| crystal | system | theory | remark | result |
|---|---|---|---|---|
| self-supporting (011)-cut sheet of orthorhombic HfO2 (polar space group Pmn2_1, No. 31) made up of 5 layers of cations | indexed on a 3.4 × 5.1 × 3.8 Å cell, 1×2 cell, with 1 × (O²⁻ added on the positive face and O²⁻ taken off on the negative face) per 87 Å² cell | r2SCAN+rVV10 | the same calculation in HSE06 missed its lab check; it may have no barrier to the lower form; only metastable; the k-mesh can miss a band edge | ionisation energy from the bulk band edge (polarisation's positive face) 7.38 eV; bulk-based ionization potential (IP) of the negative polar face 7.92 eV |
| t-Hf0.5Zr0.5O2 (112) slab in vacuum (P42/nmc, 16 cation layers) | orientation given in the axes of a 3.6 × 3.6 × 5.2 Å cell, Hf planes alternating with Zr planes, both faces clean | one-shot HSE06 on r2SCAN+rVV10 orbitals and geometries | this method missed its lab check; it may have no barrier to the lower form; only metastable; the k-mesh can miss a band edge | ionization energy from the bulk VBM averaged over both surfaces 7.96 eV |
| free-standing ZrO2 slab (parent phase: polar orthorhombic Pca21, orientation: (011), cation layers: 6) | c-axis polarization, per 38 Å² cell: 1 extra OH⁻ on the positive side, 1 extra H⁺ on the negative side | r2SCAN+rVV10 | the same calculation in HSE06 missed its lab check; sensitive to the arrangement of H; the k-mesh can miss a band edge | ionisation energy from the bulk band edge (polarisation's positive face) 7.22 eV; bulk-based ionization potential (IP) of the negative polar face 6.19 eV |